CrGaS3 (Pnma, no. 62) was studied in r2SCAN, where its mean phonon frequency (Ga) equals 185 cm-1, its mean phonon frequency (Cr) equals 232 cm-1 and its mean phonon frequency (S) equals 270 cm-1.

Within r2SCAN, Ba2BN2F (Pnma, no. 62) is found to have a strongest infrared line of 1696 cm-1, a strongest infrared line's intensity of 1243 km/mol, a total infrared intensity of 4131 km/mol and a highest polar longitudinal frequency of 1737 cm-1.

Within r2SCAN, ordered Hg0.5Zn0.5S (Pmc2_1, no. 26) (remark: signs depend on the cell's orientation) is found to have a piezoelectric stress coefficient (e15) of -0.27 C/m², a piezoelectric stress coefficient (e24) of -0.22 C/m², a piezoelectric stress coefficient (e31) of -0.31 C/m², a piezoelectric stress coefficient (e32) of -0.38 C/m² and a piezoelectric stress coefficient (e33) of 0.46 C/m².

Ag6MnF12 (R-3) was studied in r²SCAN+U, where its vibrational free energy (50 K) equals 36 meV/atom, its vibrational free energy (100 K) equals 31 meV/atom, its vibrational free energy (200 K) equals 10 meV/atom, its vibrational free energy (298 K) equals -20 meV/atom, its vibrational free energy (600 K) equals -156 meV/atom and its vibrational free energy (1000 K) equals -394 meV/atom.

Holes in Ge(TeO3)2 (P21/c) was studied in r²SCAN + spin-orbit coupling, where its Seebeck coefficient at 600 K (doping 1e+18 per cm³) equals 764 μV/K, its Seebeck coefficient at 600 K (doping 1e+19 per cm³) equals 566 μV/K, its Seebeck coefficient at 600 K (doping 1e+20 per cm³) equals 369 μV/K and its Seebeck coefficient at 600 K (doping 1e+21 per cm³) equals 181 μV/K.

AuAsSe (Pca2_1, no. 29) (calculated at 300 K) was studied in r²SCAN+rVV10, where its median speed (heat carriers along the worst direction) equals 0.91 km/s and its median lifetime (heat carriers along the worst direction) equals 80 ps.

TiSr6O8 (Fm-3m, no. 225) was studied in r2SCAN, where its Frohlich mass (hole) equals 1.8 m_e and its Frohlich mass (electron) equals 1.2 m_e.

Na4VO5H (Pnma, no. 62) was studied in r2SCAN (remark: without LO-TO splitting), where its highest zone-center phonon equals 3777 cm-1.

Conduction-band electrons in AgXe2F10P (I4/mcm, no. 140) was studied in HSE06 + spin-orbit coupling, where its Seebeck coefficient at 300 K (doping 1e+18 per cm³) equals -572 μV/K, its Seebeck coefficient at 300 K (doping 1e+19 per cm³) equals -375 μV/K, its Seebeck coefficient at 300 K (doping 1e+20 per cm³) equals -193 μV/K and its Seebeck coefficient at 300 K (doping 1e+21 per cm³) equals -77 μV/K.

Within r2SCAN, In3BiSr2O8 (R3m, no. 160) (calculated at 300 K) is found to have a frequency below which heat is carried (50%) of 39 cm-1 and a frequency below which heat is carried (90%) of 129 cm-1.

antiferroelectric NaCN (Pmmn, no. 59) was studied in r2SCAN, where its rms displacement at 298 K (N, a) equals 0.176 Å, its rms displacement at 298 K (N, b) equals 0.184 Å and its rms displacement at 298 K (N, c) equals 0.129 Å.

Within r²SCAN + spin-orbit coupling, conduction-band electrons in melilite-type MgCa2Si2O7 is found to have a Seebeck coefficient at 900 K (doping 1e+18 per cm³) of -548 μV/K, a Seebeck coefficient at 900 K (doping 1e+19 per cm³) of -351 μV/K and a Seebeck coefficient at 900 K (doping 1e+20 per cm³) of -168 μV/K.

Within HSE06 + spin-orbit coupling, hole carriers in Sr5Ge3 (I4/mcm, no. 140) is found to have a Seebeck coefficient at 300 K (doping 1e+18 per cm³) of 37 μV/K, a Seebeck coefficient at 300 K (doping 1e+19 per cm³) of 41 μV/K, a Seebeck coefficient at 300 K (doping 1e+20 per cm³) of 58 μV/K and a Seebeck coefficient at 300 K (doping 1e+21 per cm³) of 16 μV/K.

Sn2CaTe3 (Immm, no. 71) was studied in r²SCAN+rVV10, where its mean on site force constant (Ca) equals 60 N/m, its mean on site force constant (Sn) equals 41 N/m and its mean on site force constant (Te) equals 59 N/m.

The O 1s core level of V4Ba3O13 (C2/c, no. 15) (reference: IrO2, in space group 136) was studied in r2SCAN, where its binding energy from the valence band top equals 528.01 eV, its binding energy shift equals -1.99 eV, its initial state part of the shift equals -3.41 eV and its screening part of the shift equals 1.42 eV.

Sn2Zn3O7 (Cmc2_1, no. 36) was studied in r2SCAN, where its nearest neighbours (Zn–O) equals 1.98 Å and its nearest neighbours (Sn–O) equals 2.03 Å.